Calculated properties

r2SCAN+U gives Mg$_2$CoO$_4$ (magnesium cobalt oxide) (No. 91) a computed minimum vertical gap between the valence and conduction bands of 1.73 eV.
r2SCAN+rVV10 predicts that the (102) face of Na$_4$CdO$_3$ (sodium cadmium oxide) (No. 119) (remark: may be polar) has a surface energy γ of 0.58 J/m².
r2SCAN+rVV10 gives Bi$_2$IrO$_7$ (bismuth iridium oxide) (No. 15) a magnetization M of 0.00 μB/atom.
In experiments on CuV2S4 (spinel, Fd-3m), the band gap is 0 eV (a metal, no gap). r2SCAN predicts that CuV$_2$S$_4$ (copper vanadium sulfide) (No. 164) (non-spin-polarized) has a computed VBM–CBM gap of 0.00 eV.
r2SCAN+U+rVV10 predicts that SnVO$_2$ (tin vanadium oxide) (No. 147) (remark: the magnetic order is undecided) has a site magnetic moment (max.) of 1.53 μB, a magnetic polarization J of 0.33 T, a magnitude of the spin polarization at the Fermi level of 66 % and a magnetic energy difference ΔE = E$_{other}$ − E$_{FM}$ (lowest-energy other order) of 0.0 meV per magnetic atom.
a study of an altermagnet's splitting in HSE06 (with r2SCAN+U's k-mesh correction) gives FeO (P42/mmc) (remark: from a coarse k-mesh) a mean AM spin splitting at the HSE06 level of 0.904 eV.
r2SCAN+rVV10 predicts that Lu$_2$Cu$_2$MgS$_5$ (lutetium copper magnesium sulfide) (No. 63) has a magnetization M of 0.00 μB/atom.
r2SCAN predicts that intermetallic CrRhSn$_2$ (No. 164) has an atomic volume of 19.2 A^3/atom.
r2SCAN predicts that Sr$_3$Nb$_2$As$_4$ (strontium niobium arsenide) (No. 31) has a formation energy from the elements of -1.02 eV atom⁻¹.
r2SCAN+U predicts that FeSc3O6 (R-3) has a site magnetic moment (max.) of 4.03 μB, a magnetic polarization J of 0.00 T and a magnetic energy difference ΔE = E$_{other}$ − E$_{FM}$ (lowest-energy other order) of -5 meV per magnetic atom.
r2SCAN+U predicts that tetragonal SnFeLi2O4 (I-4m2, no. 119) has a magnetization M of 0.00 μB/atom.
r2SCAN predicts that BaCaPd$_2$O$_5$ (barium calcium palladium oxide) (No. 2) has a volumetric mass density of 5.91 g cm⁻³, a decomposition energy (negative if stable) of 113 meV atom⁻¹ and an E$_{coh}$ per atom of 4.64 eV atom⁻¹.
PBEsol+DMFT at 600 K with J = 0.79 eV and a fixed double counting gives intermetallic LaFe$_4$Al$_8$ (No. 1) (j: 0.79, double counting: fixed, kelvin: 600) a smaller of the magnetic-ion shares of the valence and conduction band edge states in DMFT, taken as 0 when no gap exists or a wide band sets it of 0.00 %.
r2SCAN gives Ca$_7$B$_2$ (calcium boride) (No. 10) a volumetric mass density of 1.66 g cm⁻³, a decomposition energy (negative if stable) of 55 meV atom⁻¹, an E$_{coh}$ per atom of 3.07 eV atom⁻¹ and a density of states at the Fermi level of 0.91 per eV per atom.
r2SCAN predicts that Ag1 Co1 Mo1 Si1 V1 Zn1 (No. 1) has a formation energy from the elements of -0.23 eV atom⁻¹.
HSE06 predicts that Al1 B1 Be1 Mn1 O6 (No. 14) has a formation energy from the elements of -2.42 eV atom⁻¹.
r2SCAN gives intermetallic NbV$_2$Ga (No. 225) an incompressibility of 146 GPa.
r2SCAN+rVV10 predicts that RuInAs$_2$ (ruthenium indium arsenide) (No. 31) has a volumetric mass density of 8.00 g cm⁻³, a decomposition energy (negative if stable) of 71 meV atom⁻¹, an E$_{coh}$ per atom of 4.19 eV atom⁻¹ and a density of states at the Fermi level of 0.15 per eV per atom.
G0W0@HSE06 with spin-orbit coupling gives In1 Li1 Po2 (No. 122) (start: HSE06) an energy margin of the topological classification (G0W0) of 0.78 eV and an E$_{inv}$ (G0W0, negative for inverted bands) of 0.78 eV.
r2SCAN+U predicts that Cu3NiO4(O2) (C2/c) has a site magnetic moment (max.) of 1.58 μB, a magnetic polarization J of 0.00 T and a magnetic energy difference ΔE = E$_{other}$ − E$_{FM}$ (lowest-energy other order) of -36 meV per magnetic atom.
r2SCAN+rVV10 predicts that NaMoAsS (R3m) has a formation energy from the elements of -0.77 eV atom⁻¹.
r2SCAN+rVV10 gives La$_3$NbS$_5$ (lanthanum niobium sulfide) (No. 148) an atomic volume of 25.8 A^3/atom.
r2SCAN gives Nb$_5$Co$_4$Ge (niobium cobalt germanide) (No. 12) a formation energy from the elements of -0.19 eV atom⁻¹.
r2SCAN+DMFT at 600 K with a fixed double counting, paramagnetic gives TiNbMn4 (P63mc) (double counting: fixed, bands: r2scan, kelvin: 600) a band gap of the paramagnetic state from DMFT of 0.0 eV, a max. long-lived local moment m$_z$ (DMFT, PM phase) of 0.83 μB and a largest instantaneous local magnetic moment along one axis from DMFT of 2.21 μB.